Calculated properties

Crystal; Method; Remark; Reaction energy (each species adsorbed separately) [eV]
the reaction SiI3OH* → SiI3* + OH* on Si-terminated tetragonal MoSi2(112); rev-vdW-DF2; not checked against measurements; -1.27
loss of one H atom from adsorbed CH2CHC(O)CHCCHC to the Ru(0001) surface, leaving CHCHC(O)CHCCHC* and H*; r²SCAN+rVV10//rev-vdW-DF2; not checked against measurements; -0.30